{"formula": "TiWB2", "sg": "Amm2", "xc": "RPA@r2SCAN", "formation enthalpy [eV/atom]": -0.78}
{"formula": "ordered Hf0.25Zr0.5Ti0.25O2", "sg": "No. 21", "case": "under biaxial strain of +3% in the (010) plane, other dimensions fixed", "xc": "DFT (PBEsol)", "calculated direct band gap [eV]": 2.731}
{"formula": "PtAu2Ag4", "sg": "No. 65", "xc": "DFT (r2SCAN)", "calculated VBM–CBM gap [eV]": 0.00}
{"formula": "HNiOCl", "sg": "No. 8", "case": "ferromagnetic alignment", "xc": "BLYP", "max. atomic spin moment m_s [Bohr magnetons]": 1.537}
{"formula": "MgHfPt4Ga2", "sg": "Amm2", "xc": "MACE-MPA-0 (machine-learned potential)", "formation enthalpy [eV/atom]": -0.83}
{"formula": "Na2CdGeS4", "sg": "Pmn21", "xc": "DFT (PBEsol)", "volume [Å³ per atom]": 25.0}
{"formula": "Y4In3GaO12", "sg": "P-1", "xc": "DFT (PBEsol)", "effective mass of electrons [m_e]": 0.39}
{"formula": "Pr2O2S", "sg": "No. 164", "xc": "DFT (r2SCAN)", "calculated VBM–CBM gap [eV]": 0.00}